## Sn3Se4S2 [P-1], sheet, 2 layers
r2SCAN+D3(BJ) results
mean distance to the nearest neighbour: 2.633 Å
height between the outermost atoms: 9.376 Å
mean spacing of the layers: 6.187 Å

## ZrTiTe4 [P2/m], sheet, 2 layers
DFT-LDA results
remark: doubtful
density of states within about 0.2 eV of the Fermi level: 0.363 states/eV per atom